Calculated properties

diamond(111) slab whose top C atoms each bear a single H, Hf atom (in C6H18HfN3; bonded to 3 N, and to C of the surface) of the adsorbed product of the step C-H* + Hf(NMe2)4 → C-Hf(NMe2)3* + HNMe2, coverage 1.14 per nm²; r²SCAN ΔSCF on r²SCAN+rVV10 geometries (remark: not checked against measurements; the product may have lower forms; less sure for a transition metal in a compound); initial-state part of the Hf 4f7/2 shift (relative to Hf bonded to 4 N in gaseous Hf(NMe2)4) 0.99 eV
fluorinated monoclinic HfO$_{2}$(-111) with a surface F density of 18.3 × 10¹⁴ cm⁻², surface Hf atom (bonded to 5 F and 2 O, and to Cl of the adsorbate; 1.0 Å below the adsorbate-free surface's top heavy atom) beside intact adsorbed TaCl5, coverage 0.76 per nm²; r²SCAN ΔSCF on r²SCAN+rVV10 geometries (remark: its lab check passed, but had no case like this; the surface is metastable, as it has a lower form; partly dissociated, with a bond stretched by over 18%; a bond of the surface opens; less sure for a transition metal in a compound); initial-state part of the Hf 4f7/2 shift (relative to the substrate's own line) 1.67 eV
bare Si0.5Ge0.5(100), with buckled dimers (p(2×2)), Hf atom (bonded to 4 Cl, and to 2 Ge of the surface) of intact adsorbed HfCl4, coverage 0.82 per nm²; r²SCAN ΔSCF on r²SCAN+rVV10 geometries (remark: not checked against measurements; one random arrangement of the alloy; less sure for a transition metal in a compound); initial-state part of the Hf 4f7/2 shift (relative to Hf bonded to 4 Cl in gaseous HfCl4) 0.31 eV